{"formula": "amorphous-phase Ga2O3", "case": "O atom (bonded to 3 Ga; 2.69 Å from the defect) at an O vacancy (charge 0; the missing O was bonded to 3 Ga; nearest metals Ga at 1.6 Å, Ga at 1.6 Å, Ga at 1.9 Å, Ga at 3.4 Å and Ga at 3.5 Å)", "xc": "LAK on r2SCAN geometries", "remark": "such values missed their lab check; a learned potential made the glass", "nuclear quadrupole coupling constant C_Q of ¹⁷O [MHz]": 6.31}
{"formula": "In-Ga-Zn oxide (amorphous, 1:3:6 metal atomic ratio)", "case": "O atom (bonded to 2 In and 2 Zn; 2.91 Å from the defect) at interstitial H (charge -1; as H on metal; nearest metals Zn at 1.7 Å, In at 1.9 Å, Zn at 2.8 Å, Zn at 2.9 Å and Zn at 3.2 Å)", "xc": "LAK on r2SCAN geometries", "remark": "such values missed their lab check; a learned potential made the glass; usually not the lowest form at this charge", "nuclear quadrupole coupling constant C_Q of ¹⁷O [MHz]": 2.26}
{"formula": "low-density amorphous InGaZnO4 (4.75 g/cm³)", "case": "O atom (bonded to 1 In and 2 Ga; 2.76 Å from the defect) at an O vacancy holding one H (charge -1; as H on metal; the missing O was bonded to 1 Ga and 3 Zn; nearest metals Ga at 1.7 Å, Zn at 1.8 Å, Zn at 2.1 Å, Ga at 3.7 Å and In at 3.7 Å)", "xc": "r2SCAN", "remark": "such values missed their lab check; a learned potential made the glass; it may ionize in a larger cell; metals trap two of the electrons, and in HSE06 such forms are almost never as stable as charge +1", "nuclear quadrupole coupling constant C_Q of ¹⁷O [MHz]": 4.51, "EFG asymmetry parameter η": 0.04}
{"formula": "amorphous In-Ga-Zn oxide (In:Ga:Zn = 2:1:2)", "case": "O atom (bonded to 2 In, 1 Ga and 1 Zn at 1.88 to 2.23 Å), defect-free, quenched sample 1", "xc": "LAK on r2SCAN geometries", "remark": "such values missed their lab check; a learned potential made the glass; the sign means little, as η is near 1", "nuclear quadrupole coupling constant C_Q of ¹⁷O [MHz]": -2.76}
{"formula": "In-Ga-Zn oxide (amorphous, 3:1:2 metal atomic ratio)", "case": "O atom (bonded to 2 In and 1 Ga at 1.86 to 2.14 Å), pristine, quenched model 5", "xc": "r2SCAN", "remark": "such values missed their lab check; a learned potential made the glass", "nuclear quadrupole coupling constant C_Q of ¹⁷O [MHz]": 5.63, "EFG asymmetry parameter η": 0.51}
{"formula": "amorphous GaZnO_x (Ga/Zn = 5/1)", "case": "O atom (bonded to 1 Ga and 3 Zn; 2.85 Å from the defect) at an O vacancy holding two H (charge 0; as two H on metals; the missing O was bonded to 2 Ga and 2 Zn; nearest metals Zn at 1.8 Å, Ga at 2.0 Å, Ga at 2.1 Å, Zn at 2.3 Å and Ga at 3.3 Å)", "xc": "HSE06 on r2SCAN geometries", "remark": "such values missed their lab check; a learned potential made the glass; the sign means little, as η is near 1", "nuclear quadrupole coupling constant C_Q of ¹⁷O [MHz]": 3.62}
{"formula": "amorphous GaZnO_x (Ga/Zn = 1/5)", "case": "O atom (bonded to 4 Zn; 3.10 Å from the defect) at an O vacancy holding one H (charge -1; as H on metal; the missing O was bonded to 2 Ga and 1 Zn; nearest metals Ga at 1.7 Å, Zn at 1.8 Å, Ga at 2.5 Å, Zn at 3.1 Å and Zn at 3.3 Å)", "xc": "r2SCAN", "remark": "such values missed their lab check; a learned potential made the glass; metals trap two of the electrons, and in HSE06 such forms are almost never as stable as charge +1", "nuclear quadrupole coupling constant C_Q of ¹⁷O [MHz]": -3.05, "EFG asymmetry parameter η": 0.10}
{"formula": "In-Ga-Zn oxide (amorphous, 3:1:1 metal atomic ratio)", "case": "O atom (bonded to 3 In and 1 Zn; 3.85 Å from the defect) at interstitial H (charge -1; as a hydroxyl; nearest metals In at 2.6 Å, In at 2.6 Å, In at 3.2 Å, Ga at 3.3 Å and Zn at 3.7 Å)", "xc": "LAK on r2SCAN geometries", "remark": "such values missed their lab check; a learned potential made the glass; metals trap two of the electrons, and in HSE06 such forms are almost never as stable as charge +1", "nuclear quadrupole coupling constant C_Q of ¹⁷O [MHz]": 2.43}